Simulation summary

When Ir2ZrAl in P4/mmm is calculated with r²SCAN, the main component Vzz of the EFG tensor at Ir is -4.39 ×10²¹ V/m², the quadrupole asymmetry parameter for iridium is 0.00, the magnitude of the Ir quadrupole coupling constant is 86.6 MHz and the frequency of the uppermost Ir NQR line is 43.3 MHz. We ran r2SCAN + spin-orbit coupling on SrMnF6 in P-31c and found that its MAE/V is -0.069 MJ/m³ and its magneto-crystalline anisotropy energy E_MCA is -0.050 meV per magnetic atom. When 193Ir Mössbauer spectroscopy of monoclinic AgIr(SO4)2 in C2/m is calculated with r²SCAN, the QS(Ir) is 0.83 mm/s, the main component Vzz of the EFG tensor at Ir is 5.37 ×10²¹ V/m² and the quadrupole asymmetry parameter for iridium is 0.17. When a Zr dopant on an Y site (ZrY) in orthorhombic YSi3N5 in P212121 is calculated with HSE, the (2-/3-) charge transition level below the CBM is 0.57 eV. We ran GW (G₀W₀@HSE06) on tetragonal AgIn3As2S2 in P-4m2 and found that its theoretical band-gap energy is 0.97 eV. We ran r2SCAN with HSE06 band edges on an interstitial H atom (H_i) in monoclinic magnesium zinc oxide MgZn3O4 in Cm (Δμ at the growth limit of lowest defect ΔHf) and found that its defect formation energy with EF halfway between the VBM and CBM is 0.54 eV. When Ba5AgIn2 in I4/mcm is calculated with r²SCAN, the ωp is 1.69 eV, the rms Fermi velocity ⟨v_F²⟩^(1/2) is 2.29 ×10⁵ m/s, the ρλ is 42.0 ×10⁻¹⁶ Ω m², the minimum plasma energy ħω_p is 1.39 eV, the Drude plasma energy (maximum over directions) is 1.82 eV and the product of resistivity and electron mean free path along the most favourable axis is 37.6 ×10⁻¹⁶ Ω m². We ran r²SCAN on 197Au Mössbauer spectroscopy of orthorhombic Sr6IrAu2 intermetallic in Pnnm and found that its QS(Au) is 0.43 mm/s, its main component Vzz of the EFG tensor at Au is 4.02 ×10²¹ V/m² and its quadrupole asymmetry parameter for gold is 0.19. We ran HSE06 + spin-orbit coupling on AuI in P42/ncm and found that its 900 K thermoelectric power (TEP) without doping is 84 uV/K. When monoclinic sodium mercury gallium fluoride NaHg2GaF8 in P2/m is calculated with r²SCAN, the magnitude of the Hg quadrupole coupling constant is 64.8 MHz and the frequency of the uppermost Hg NQR line is 34.9 MHz. When a Bi-on-Ga antisite defect (BiGa) in triclinic bismuth gallium oxide Bi25GaO39 in P1 (Δμ at the growth limit of lowest defect ΔHf) is calculated with r2SCAN with HSE06 band edges (remark: further charges may be stable), the E_form at the VBM (q = +1) is -0.24 eV and the E_form at the VBM (q = 0) is 1.16 eV. When monoclinic Ag4GaAl8 intermetallic in Pm is calculated with r²SCAN, the elastic modulus c46 is 11.1 GPa.